## C$_{2}$H$_{8}$Li$_{2}$N$_{10}$O$_{3}$ (P$\bar{1}$), holes
HSE06+SOC results
remark: The holes are so heavy that they may hop rather than move in bands, which the calculation assumes
Seebeck coefficient S at T = 300 K and doping concentration 1e+18 cm⁻³: 735 uV/K
Seebeck coefficient S at T = 300 K and doping concentration 1e+19 cm⁻³: 537 uV/K
Seebeck coefficient S at T = 300 K and doping concentration 1e+20 cm⁻³: 337 uV/K
Seebeck coefficient S at T = 300 K and doping concentration 1e+21 cm⁻³: 125 uV/K

## LuBiO$_{2}$ (R$\bar{3}$m), holes
HSE06+SOC results
Seebeck coefficient S at T = 300 K and doping concentration 1e+18 cm⁻³: 0 uV/K
Seebeck coefficient S at T = 300 K and doping concentration 1e+19 cm⁻³: 0 uV/K
Seebeck coefficient S at T = 300 K and doping concentration 1e+20 cm⁻³: 2 uV/K
Seebeck coefficient S at T = 300 K and doping concentration 1e+21 cm⁻³: -1 uV/K

## Sr2MgP2 (Cmc21), holes
HSE06+SOC results
Seebeck coefficient S at T = 300 K and doping concentration 1e+18 cm⁻³: 495 uV/K
Seebeck coefficient S at T = 300 K and doping concentration 1e+19 cm⁻³: 302 uV/K
Seebeck coefficient S at T = 300 K and doping concentration 1e+20 cm⁻³: 149 uV/K
Seebeck coefficient S at T = 300 K and doping concentration 1e+21 cm⁻³: 63 uV/K

## double perovskite NaLa$_{2}$TaO$_{6}$, holes
HSE06+SOC results
Seebeck coefficient S at T = 300 K and doping concentration 1e+18 cm⁻³: 752 uV/K
Seebeck coefficient S at T = 300 K and doping concentration 1e+19 cm⁻³: 553 uV/K
Seebeck coefficient S at T = 300 K and doping concentration 1e+20 cm⁻³: 355 uV/K
Seebeck coefficient S at T = 300 K and doping concentration 1e+21 cm⁻³: 162 uV/K